[r²SCAN+rVV10] TiN(111) with NH adsorbed at full coverage in the would-be N positions of the next layer, reaction N-H* + HfCp(NMe2)3 → N-Hf(NMe2)3* + CpH (HfCp(NMe2)3 = (cyclopentadienyl)tris(dimethylamido)hafnium), in-plane cell area 0.93 nm² (remark: not checked against measurements): ΔEr for forming the adsorbed products from the non-interacting reactants = -0.55 eV, overall reaction energy, separated reactants to separated products = -0.03 eV, ΔE_des (gaseous product) = 0.52 eV
[transition-state theory on HSE06-D3(BJ)//r²SCAN+rVV10] amorphous Si3N4 with 4.3 NH2 and 4.3 NH per nm², reaction N-H* + Ir(MeCp)(chd) → N-Ir(chd)* + MeCpH (Ir(MeCp)(chd) = (1,3-cyclohexadiene)(methylcyclopentadienyl)iridium), 1.16 nm² cell, gas at 10 Pa (remark: r2SCAN+rVV10 missed its lab check on sticking probabilities; a higher saddle may lie on the way; includes a surface proton's move; its edge-sharing tetrahedra may be unusually reactive; one patch of a glass that a learned potential made; the slab has a lower form): log10 of the backward rate constant (s⁻¹) at 250 °C = 7.7
[transition-state theory on optB88-vdW//r²SCAN+rVV10] pristine Ru(0001), reaction [C5H7O2]* + HfCp2Me2 → Me* + [C5H7O2]Hf(C5H5)2Me* (HfCp2Me2 = bis(cyclopentadienyl)dimethylhafnium) at a full inhibitor layer of acetylacetone (enol) (bound by Hacac → C5H7O2* + ½ H2; 2.5 per nm²), surface cell area 1.57 nm², p = 10 Pa (remark: not checked against measurements; other bonds change too; with estimated vibrations): base-10 logarithm of the per-site net rate in s⁻¹ at 150 °C, assuming no competing reactions = -0.3, base-10 logarithm of the per-site net rate in s⁻¹ at 250 °C, assuming no competing reactions = -0.9, base-10 logarithm of the per-site net rate in s⁻¹ at 350 °C, assuming no competing reactions = -2.1
[transition-state theory on r²SCAN+rVV10] amorphous HfO2 surface bearing 6.7 OH groups per nm², reaction Hf(NMe2)4 → HfC8H24N4(H)* (in which the surface's O-H bond parts, with what it took from the surface in brackets; Hf(NMe2)4 = tetrakis(dimethylamido)hafnium) at a full inhibitor layer of butyltrihydroxysilane (bound by Si(nBu)(OH)3 + OH* → SiC4H11O3* + H2O; 4.2 per nm²), less one molecule per cell,, surface cell area 1.19 nm², p = 10 Pa (remark: not checked against measurements; from a constrained structure, not a true saddle; one patch of a glass that a learned potential made; the reference layer relaxed to a lower form; with estimated vibrations): log₁₀ of the Arrhenius prefactor for the surface reaction starting from the adsorbed state, in s⁻¹, at 250 °C = 9.9, log10(k/s⁻¹) from the adsorbed state at 250 °C = 8.6
[RPBE//r²SCAN+rVV10] pristine W(110), reaction C2H5S* + H2O → C2H6S + OH* at a full inhibitor layer of diethyl sulfide (bound by Et2S → C2H5S* + C2H5*; 2.7 per nm²), in-plane cell area 1.48 nm² (remark: r2SCAN+rVV10 missed its lab check on layers' densities and losses; the reference surface relaxed to a lower form): surface reaction barrier starting from the adsorbed state = 0.92 eV, ETS − E(separated reactants) = 1.09 eV, ΔEr for forming the adsorbed products from the non-interacting reactants = 0.83 eV, overall reaction energy, separated reactants to separated products = 1.06 eV, overall reaction energy, separated reactants to separated products (annealed surface) = 0.68 eV, ΔE_des (gaseous product) = 0.22 eV
[transition-state theory on optB88-vdW//r²SCAN+rVV10] a-WO3 with 4.1 OH/nm² (W native oxide model), MoO2Cl2 adsorbed on a full inhibitor layer of butylphosphonic acid (bound by BuPO3H2 + OH* → PC4H10O3* + H2O; 1.4 per nm²), less one molecule per cell,, in-plane cell area 1.46 nm² (remark: not checked against measurements; one patch of a glass that a learned potential made; with estimated vibrations): Arrhenius activation energy of molecular desorption at 400 °C = 0.83 eV, log10 of the rate constant for non-dissociative desorption in s⁻¹ at 250 °C = 9.8, log10 of the rate constant for non-dissociative desorption in s⁻¹ at 400 °C = 11.6, log10 of the rate constant for non-dissociative desorption in s⁻¹ at 550 °C = 12.8
[rev-vdW-DF2//r²SCAN+rVV10] amorphous MoO3 with 4.1 OH per nm² (a model of molybdenum's native oxide), carrying the product of O-H* + Ru(tmm)(CO)3 → O-Ru(CO)3(tmm·H)*, reaction Ru(CO)3(tmm·H)* + H2 → Ru(CO)2(tmm·H)(H2)* + CO, in-plane cell area 1.46 nm² (remark: not checked against measurements; one patch of a glass that a learned potential made; the ligand could probably leave far faster unaided): surface reaction barrier starting from the adsorbed state = 1.59 eV, ETS − E(separated reactants) = 1.36 eV
[r²SCAN+rVV10] pristine Pt(111), MoCl5 adsorbed on a full inhibitor layer of butylphosphonic acid (bound by BuPO3H2 → PC4H10O3* + ½ H2; 4.8 per nm²), less one molecule per cell,, in-plane cell area 1.67 nm² (remark: the reference layer relaxed to a lower form): nearest-neighbor distance from the molecule's Cl to inhibitor H = 2.17 Å, closest Cl···Pt contact, Cl of the molecule to Pt of the surface = 2.46 Å, nearest-neighbor distance from the molecule's Mo to inhibitor O = 2.01 Å, Δz of the precursor's Mo from the undisturbed layer's top heavy atom, positive above it = -3.2 Å, net QTAIM (Bader) charge of the adsorbed species = -0.67 e
[RPBE//r²SCAN+rVV10] θ-TaN(0001), with a full layer of NH in the places of the next N, aniline adsorbed, in-plane cell area 0.89 nm² (remark: not checked against measurements; a structure isn't fully relaxed; its electronic state is in doubt): adsorption energy for molecular (undissociated) adsorption, negative if favorable = 0.34 eV
[r²SCAN+rVV10] hydroxylated monoclinic ZrO2(-111), with 4.5 bridging OH per nm², carrying the product of Ru(chd)(CO)3 → Ru(chd)(CO)2* + CO, reaction Ru(chd)(CO)2* + H2 → Ru(chd)(CO)2(H2) (which leaves the surface), in-plane cell area 1.33 nm² (remark: not checked against measurements): surface reaction barrier starting from the adsorbed state = 0.77 eV, ETS − E(separated reactants) = 0.65 eV, ΔEr for forming the adsorbed products from the non-interacting reactants = 0.19 eV, overall reaction energy, separated reactants to separated products = 0.91 eV, ΔE_des (gaseous product) = 0.72 eV
[optB88-vdW//r²SCAN+rVV10] (110)-oriented Mo with a (2×1) superstructure of O in threefold hollows (one O per two surface Mo atoms), reaction [C4H9S]* + HfCl4 → Cl* + [C4H9S]HfCl3* at a full inhibitor layer of butanethiol (bound by BuSH → C4H9S* + ½ H2; 5.0 per nm²), less one molecule per cell,, in-plane cell area 1.82 nm² (remark: not checked against measurements; the reference layer relaxed to a lower form; the top may be a constrained point on the way into the layer): ETS − E(separated reactants) = -0.32 eV
[transition-state theory on r²SCAN+rVV10] amorphous SiO2 with 4.1 OH per nm², reaction O-[C10H23Si]* + MoCl5 → O-MoCl4* + [C10H23Si]Cl at a full inhibitor layer of (dimethylamino)dimethyl(octyl)silane (bound by SiMe2(nOct)(NMe2) + H* → SiC10H23* + C2H7N; 2.8 per nm²), less one molecule per cell,, 1.45 nm² cell, gas at 10 Pa (remark: not checked against measurements; one patch of a glass that a learned potential made; the reference layer relaxed to a lower form; the slab has a lower form; with estimated vibrations): log₁₀ of the Arrhenius prefactor for the surface reaction starting from the adsorbed state, in s⁻¹, at 400 °C = 10.6, log10(k/s⁻¹) from the adsorbed state at 400 °C = -10.1
[r²SCAN+rVV10] bare Cu(111), dicobalt hexacarbonyl tert-butylacetylene adsorbed on a full inhibitor layer of aniline (bound by aniline → C6H6N* + ½ H2; 5.4 per nm²), 1.48 nm² cell: nearest molecule-to-inhibitor H-H distance = 2.13 Å, Δz of the precursor's Co from the undisturbed layer's top heavy atom, positive above it = 3.9 Å, net QTAIM (Bader) charge of the adsorbed species = -0.02 e
[transition-state theory on r²SCAN+rVV10] amorphous RuO2 film on Ru(0001) bearing 3.8 OH/nm² (model of the native oxide on Ru), reaction Hf(MeCp)2Me2 → Hf(MeCp)2Me* + Me* (Hf(MeCp)2Me2 = dimethylbis(methylcyclopentadienyl)hafnium), surface cell area 1.57 nm², p = 10 Pa (remark: this method missed its lab check on sticking probabilities; no saddle was found; one patch of a glass that a learned potential made; the product can fall back, so it assumes a further step that takes 1 s): base-10 logarithm of the per-site net rate in s⁻¹ at 150 °C, assuming no competing reactions = 4.1, base-10 logarithm of the per-site net rate in s⁻¹ at 250 °C, assuming no competing reactions = 4.1, base-10 logarithm of the per-site net rate in s⁻¹ at 350 °C, assuming no competing reactions = 4.0, base-10 logarithm of the per-site net rate in s⁻¹ at 450 °C, assuming no competing reactions = 2.8
[transition-state theory on HSE06-D3(BJ)//r²SCAN+rVV10] (2×1)-reconstructed Si(100) with each dimer capped by one NH2 and one H (NH2 groups all on the same side of the row), reaction N-H* + Hf(MeCp)2Me(OMe) → N-Hf(MeCp)2(OMe)* + CH4 (Hf(MeCp)2Me(OMe) = methoxo(methyl)bis(methylcyclopentadienyl)hafnium), surface cell area 1.18 nm², p = 10 Pa (remark: not checked against measurements): log10 of the desorption rate constant of the gaseous product in s⁻¹ at 250 °C = 12.9
[transition-state theory on rev-vdW-DF2//r²SCAN+rVV10] amorphous InGaZnO4 with 6.9 OH per nm², reaction Mo(PhEt)2 → Mo(PhEt)* + PhEt (Mo(PhEt)2 = bis(ethylbenzene)molybdenum), 1.16 nm² cell, gas at 10 Pa (remark: this method missed its lab check on sticking probabilities; a lower path may exist; crowded by its periodic images; one patch of a glass that a learned potential made; the slab has a lower form): log10 of the backward rate constant (s⁻¹) at 250 °C = 2.0, log10 of the reaction probability at 250 °C = -9.0
[rev-vdW-DF2//r²SCAN+rVV10] amorphous Al2O3 with 7.2 OH per nm², reaction O-H* + MoO2Cl2 → O-MoO2Cl* + HCl at a full inhibitor layer of (dimethylamino)dimethyl(3,3,3-trifluoropropyl)silane (bound by SiMe2(C2H4CF3)(NMe2) + H* → SiC5H10F3* + C2H7N; 1.8 per nm²), 1.11 nm² cell (remark: not checked against measurements; from a constrained structure, not a true saddle; one patch of a glass that a learned potential made; the slab has a lower form): ETS − E(separated reactants) = 0.60 eV, surface reaction barrier starting from the adsorbed state = 0.97 eV
[transition-state theory on r²SCAN+rVV10] hydroxylated (0001) surface of hexagonal La2O3 with 10.0 OH groups per nm², reaction C4H9S* + H* → BuSH at a full inhibitor layer of butanethiol (bound by BuSH + OH* → C4H9S* + H2O; 5.8 per nm²), in-plane cell area 1.20 nm² (remark: this method missed its lab check on layers' densities and losses; the slab has a lower form; the surface has many forms, and lower ones may exist): log10 of the desorption rate constant of the gaseous product in s⁻¹ at 250 °C = 10.4